Simulation summary

free-standing (101) slab of tetragonal (P42/nmc) ZrO$_2$ with 6 cation layers, indexed on a 3.6 × 3.6 × 5.2 Å cell, with 2 H2O taken up on each face, doped with 2 N for O and 1 O vacancy per 45 Å² cell, dopants in the second cation layer
functional: r²SCAN+rVV10
remark: not checked against measurements; includes a lasting rearrangement of the host
dopant solution energy referenced to NH$_3$ (taken up) and H$_2$O (released): 2.645 eV per N

slab model of the orthorhombic Pca21 HfO$_2$ (010) surface (free-standing, 6 cation layers), polar axis c, 2×1 cell, bare, doped with 2 N for O and 1 O vacancy per 53 Å² cell, dopants in the second cation layer at the face with the higher vacuum level before doping
functional: PBEsol on r²SCAN+rVV10 geometries
remark: not checked against measurements
dopant solution energy referenced to NH$_3$ (taken up) and H$_2$O (released): 2.415 eV per N
ΔE$_{vac}$(doped) − ΔE$_{vac}$(undoped), both taken as the originally higher-E$_{vac}$ face minus the originally lower one: -0.31 eV